The reaction O-H* + MoOCl4 → O-MoOCl3* + HCl on amorphous Ta₂O₅ surface with an OH density of 4.7 nm⁻² (in-plane cell area 1.27 nm²) was studied in ωB97M-V//r²SCAN+rVV10 (remark: r2SCAN+rVV10 missed its lab check on barriers; a lower path may exist; a proton moves first, over the path's highest saddle; includes a surface proton's move; one patch of a glass that a learned potential made; other bonds change too; the slab has a lower form), where its transition-state energy relative to the adsorbed state equals 0.33 eV.

The band of the symmetric N-H stretch of weakly hydrogen-bonded NH2 bonded to Si (2 modes per cell) at the reacting site before the step N-H* + SiMe2(NMe2)2 → N-SiMe2(NMe2)* + HNMe2 on β-phase Si₃N₄ (0001) surface with areal densities of 6.0 NH₂/nm² and 6.0 NH/nm² (1.5 nm² per periodic cell) was studied in DFT-PBEsol (remark: such values missed their lab check in r2SCAN+rVV10), where its intensity-weighted harmonic frequency ΣI_iω_i/ΣI_i equals 3366 cm⁻¹.

The reaction [C4H12NSi]* + Ru(chd)(CO)3 → [C4H12NSi]Ru(chd)(CO)2* + CO (Ru(chd)(CO)3 = tricarbonyl(1,3-cyclohexadiene)ruthenium) at a full inhibitor layer of bis(dimethylamino)dimethylsilane (bound by SiMe2(NMe2)2 + H* → SiC4H12N* + C2H7N; 0.7 per nm²) on methylated amorphous SiO2 (a model of SiOCH), with 2.8 Si-CH3 and 1.4 OH per nm² (1.45 nm² cell, gas at 10 Pa) was studied in transition-state theory on rev-vdW-DF2//r²SCAN+rVV10 (remark: not checked against measurements; an unconfirmed saddle; one patch of a glass that a learned potential made; the slab may have a lower form; with estimated vibrations), where its lg(r_net / s⁻¹) per site, competing pathways excluded, T = 150 °C equals -17.8, its lg(r_net / s⁻¹) per site, competing pathways excluded, T = 250 °C equals -14.7 and its lg(r_net / s⁻¹) per site, competing pathways excluded, T = 350 °C equals -12.5.

Within PBE0-D3(BJ), gaseous GaCl2(NEt2) is found to have a dipole moment μ of 2.96 D, a HOMO energy, E_HOMO of -6.85 eV, a calculated E_LUMO − E_HOMO of 5.74 eV, a zero-point energy (ZPE) of 372.2 kJ/mol, a S⦵(298 K) of 450 J/(mol K) and a harmonic vibrational frequency of the most intense IR band of 3128 cm⁻¹.